Calculated properties

scalar-relativistic r2SCAN run on Se–Xe pair (neutral atoms, isolated), state: lowest found, ratio: interaction energy / unscreened nuclear repulsion energy (remark: not checked against measurements) finished: screening function (1.3 Å apart) = 0.00351, screening function (1.4 Å apart) = 0.00258, screening function (1.5 Å apart) = 0.00188, screening function (1.6 Å apart) = 0.00134, screening function (1.8 Å apart) = 0.000659, screening function (2 Å apart) = 0.000306
ωB97M-V//ωB97X-D3(BJ) run on gas-phase OH elimination from FeO(OH)2⁻ yielding FeO(OH)⁻ (remark: not checked against measurements; unsure, as CCSD(T) disagrees; the double hybrid and the other functionals disagree) finished: dissociation energy at 0 K = 3.44 eV